First-principles data

According to r2SCAN+rVV10 with PBEsol's Born charges and ε∞, the perovskite polymorph of LaScO3 ((111) film at 0% biaxial strain, space group Pnma, pseudocubic axes a ≤ b ≤ c, single domain at 0 K and fixed strain) (remark: not checked against measurements; functionals give different space groups) has an out-of-plane dielectric constant between fields of ±1 MV/cm of 29.6, an induced polarization along the film normal at E = 1 MV/cm of 2.53 μC cm⁻² and an energy stored per unit volume at a through-thickness field of 1 MV/cm of 1.25 J/cm³.
At the PBEsol level, anatase TiO2 co-doped with 2 In and 2 Ta on Ti sites per 8 formula units (lowest arrangement found, stress-free, space group P-1, the ideal anatase cell's axes a ≤ b, single domain at 0 K and fixed strain) (remark: the same calculation in r2SCAN+rVV10 missed its lab check) shows a dielectric constant along b between fields of ±1 MV/cm of 49.6, a P_ind along b at 1 MV/cm of 4.30 μC cm⁻² and a dielectric energy density at an applied field of 1 MV/cm in the b direction of 2.09 J/cm³.
At the r2SCAN+rVV10 with PBEsol's Born charges and ε∞ level, rutile TiO2 with 1 Al for Ti and 1 F for O in 8 formula units (lowest arrangement found, (101) film clamped to the lattice of SnO2, space group P1, the ideal rutile cell's axes, single domain at 0 K and fixed strain) (remark: this method missed its lab check; for one orientation of the dopants; the cell is polar, so this may be a frozen ferroelectric's response; undoped rutile TiO2 comes out much too soft) shows an out-of-plane dielectric constant between fields of ±1 MV/cm of 94.2, an induced out-of-plane polarisation at a field of 1 MV/cm, in the stiffer sense of 7.84 μC cm⁻² and a dielectric energy storage density under 1 MV/cm perpendicular to the film for the stiffer field sign of 3.89 J/cm³.
According to LDA, Ba-substituted perovskite SrTiO3 (3 Ba on Sr sites per 4 formula units) (lowest arrangement found, (110) film at +2% biaxial strain, space group Pm, pseudocubic axes a ≤ b, single domain at 0 K and fixed strain) (remark: the same calculation in r2SCAN+rVV10 missed its lab check; for one orientation of the dopants; seems to include a switch that may be irreversible; the cell is polar, so this may be a frozen ferroelectric's response; omits the quantum motion that keeps real SrTiO3 non-polar) has an out-of-plane dielectric constant between fields of ±1 MV/cm of 302, an induced polarization along the film normal at E = 1 MV/cm of 26.67 μC cm⁻² and an energy stored per unit volume at a through-thickness field of 1 MV/cm of 10.85 J/cm³.
At the PBEsol level, Hf-substituted perovskite SrTiO3 (1 Hf on Ti sites per 4 formula units) ((001) film clamped to the lattice of SrRuO3, space group P1, pseudocubic axes a ≤ b, single domain at 0 K and fixed strain) (remark: the same calculation in r2SCAN+rVV10 missed its lab check; functionals give different space groups; for one orientation of the dopants; the cell is polar, so this may be a frozen ferroelectric's response; omits the quantum motion that keeps real SrTiO3 non-polar) shows an out-of-plane dielectric constant between fields of ±1 MV/cm of 44.7, an induced out-of-plane polarisation at a field of 1 MV/cm, in the stiffer sense of 3.66 μC cm⁻² and a dielectric energy storage density under 1 MV/cm perpendicular to the film for the stiffer field sign of 1.81 J/cm³.
At the LDA level, Ge-doped rutile TiO2 (1 Ge replacing Ti in 8 formula units) (stress-free, space group C2/m, the ideal rutile cell's axes a ≤ b, single domain at 0 K and fixed strain) (remark: the same calculation in r2SCAN+rVV10 missed its lab check; undoped rutile TiO2 comes out much too soft) shows a large-signal ε_r (E ∥ c, ±1 MV/cm) of 142, a polarization change ΔP along c under an applied field of 1 MV/cm of 12.47 μC cm⁻² and a volumetric capacitive energy density at 1 MV cm⁻¹ along c of 5.99 J/cm³.
At the LDA level, a rutile TiO2 supercell of 16 formula units containing 1 titanium vacancy and 4 Ta substituting for Ti (lowest arrangement found, stress-free, space group F222, the ideal rutile cell's axes a ≤ b, single domain at 0 K and fixed strain) (remark: the same calculation in r2SCAN+rVV10 missed its lab check; the rutile cell can't hold a distortion that may lower it; functionals disagree on whether it's polar; undoped rutile TiO2 comes out much too soft) shows a large-signal ε_r (E ∥ c, ±1 MV/cm) of 144, a polarization change ΔP along c under an applied field of 1 MV/cm of 12.69 μC cm⁻² and a volumetric capacitive energy density at 1 MV cm⁻¹ along c of 6.03 J/cm³.
According to LDA, the perovskite polymorph of SrTiO3 ((001) film clamped to the lattice of SrIrO3, space group Ima2, pseudocubic axes a ≤ b, single domain at 0 K and fixed strain) (remark: the same calculation in r2SCAN+rVV10 missed its lab check; the cell is polar, so this may be a frozen ferroelectric's response; its symmetry isn't settled; omits the quantum motion that keeps real SrTiO3 non-polar) has an out-of-plane dielectric constant between fields of ±1 MV/cm of 135, an induced polarization along the film normal at E = 1 MV/cm of 11.90 μC cm⁻² and an energy stored per unit volume at a through-thickness field of 1 MV/cm of 5.38 J/cm³.
According to PBEsol, perovskite CaTiO3 with 1 Al for Ti and 1 Ta for Ti in 8 formula units (lowest arrangement found, stress-free, space group P-1, pseudocubic axes a ≤ b ≤ c, single domain at 0 K and fixed strain) (remark: the same calculation in r2SCAN+rVV10 missed its lab check; r2SCAN+rVV10 overestimates undoped CaTiO3's permittivity) has a large-signal ε_r (E ∥ c, ±1 MV/cm) of 132, a polarization change ΔP along c under an applied field of 1 MV/cm of 11.61 μC cm⁻² and a volumetric capacitive energy density at 1 MV cm⁻¹ along c of 4.34 J/cm³.
At the r2SCAN+rVV10 with PBEsol's Born charges and ε∞ level, O-deficient perovskite CaTiO3 with 1 O-site vacancy and 2 O-site N per 8 f.u. (lowest arrangement found, stress-free, space group P1, pseudocubic axes a ≤ b ≤ c, single domain at 0 K and fixed strain) (remark: this method missed its lab check; seems to include a switch that may be irreversible; the cell is polar, so this may be a frozen ferroelectric's response; r2SCAN+rVV10 overestimates undoped CaTiO3's permittivity) shows a large-signal ε_r (E ∥ c, ±1 MV/cm) of 135, a field-induced polarisation along c at 1 MV/cm, stiffer sense of 8.51 μC cm⁻², a U_stored (1 MV/cm, E ∥ c, stiffer polarity) of 3.60 J/cm³, a field-induced polarization at 1 MV/cm along c (softer field polarity) of 15.19 μC cm⁻² and a stored energy density at 1 MV/cm along c (softer field polarity) of 5.04 J/cm³.
According to PBEsol, rutile TiO2 with 2 Y for Ti and 1 O vacancy in 24 formula units (lowest arrangement found, stress-free, space group P1, the ideal rutile cell's axes a ≤ b, single domain at 0 K and fixed strain) (remark: the same calculation in r2SCAN+rVV10 missed its lab check; the rutile cell can't hold a distortion that may lower it; seems to include a switch that may be irreversible; the cell is polar, so this may be a frozen ferroelectric's response; undoped rutile TiO2 comes out much too soft) has a large-signal ε_r (E ∥ c, ±1 MV/cm) of 232, a field-induced polarisation along c at 1 MV/cm, stiffer sense of 15.46 μC cm⁻², a U_stored (1 MV/cm, E ∥ c, stiffer polarity) of 6.73 J/cm³, a field-induced polarization at 1 MV/cm along c (softer field polarity) of 25.40 μC cm⁻² and a stored energy density at 1 MV/cm along c (softer field polarity) of 8.13 J/cm³.
At the PBEsol level, the 8-formula-unit SrTiO3 perovskite supercell with 6 La substituted for Sr and 6 Al for Ti (one quasi-random cell, stress-free, space group Ama2, pseudocubic axes a ≤ b ≤ c, single domain at 0 K and fixed strain) (remark: not checked against measurements; omits the quantum motion that keeps real SrTiO3 non-polar) shows a secant permittivity along a between ±1 MV/cm of 37.0, a P_ind along a at 1 MV/cm of 3.19 μC cm⁻² and a stored energy density ∫E dP from 0 to 1 MV/cm along a of 1.59 J/cm³.
According to PBEsol, Hf-substituted anatase TiO2 (1 Hf on Ti sites per 8 formula units) ((101) film at +2% biaxial strain, space group P1, the ideal anatase cell's axes, single domain at 0 K and fixed strain) (remark: the same calculation in r2SCAN+rVV10 missed its lab check; the cell is polar, so this may be a frozen ferroelectric's response) has an out-of-plane dielectric constant between fields of ±1 MV/cm of 55.1, an induced out-of-plane polarisation at a field of 1 MV/cm, in the stiffer sense of 4.73 μC cm⁻² and a dielectric energy storage density under 1 MV/cm perpendicular to the film for the stiffer field sign of 2.32 J/cm³.
According to LDA, perovskite SrTiO3 with 1 Mg for Ti and 2 Ta for Ti in 8 formula units (lowest arrangement found, stress-free, space group P4, pseudocubic axes a ≤ b ≤ c, single domain at 0 K and fixed strain) (remark: the same calculation in r2SCAN+rVV10 missed its lab check; the cell is polar, so this may be a frozen ferroelectric's response; omits the quantum motion that keeps real SrTiO3 non-polar) has a dielectric constant along b between fields of ±1 MV/cm of 130, a P_ind along b at 1 MV/cm of 11.45 μC cm⁻² and a dielectric energy density at an applied field of 1 MV/cm in the b direction of 4.41 J/cm³.
According to LDA, perovskite SrHfO3 ((001) film at +3% biaxial strain, space group Pnma, pseudocubic axes a ≤ b, single domain at 0 K and fixed strain) (remark: not checked against measurements) has an out-of-plane dielectric constant between fields of ±1 MV/cm of 25.5, an induced polarization along the film normal at E = 1 MV/cm of 2.17 μC cm⁻² and an energy stored per unit volume at a through-thickness field of 1 MV/cm of 1.08 J/cm³.
According to PBEsol, Ruddlesden-Popper Sr4Ti3O10 (stress-free, space group Cmce, the ideal Ruddlesden-Popper cell's axes a ≤ b, single domain at 0 K and fixed strain) (remark: the same calculation in r2SCAN+rVV10 missed its lab check; the soft mode is very sensitive to the pseudopotentials) has a dielectric constant along b between fields of ±1 MV/cm of 172, a P_ind along b at 1 MV/cm of 15.17 μC cm⁻² and a dielectric energy density at an applied field of 1 MV/cm in the b direction of 5.17 J/cm³.